DFT results

[rev-vdW-DF2] tetragonal Pb2SeTe (P4/mmm): shear modulus (Hill average) = 26.09 GPa, Young's modulus (Hill average) = 65.66 GPa, energy of mixing from PbSe and PbTe in the Fm-3m structure = 32.42 meV/atom, Poisson's ratio (Hill average) = 0.258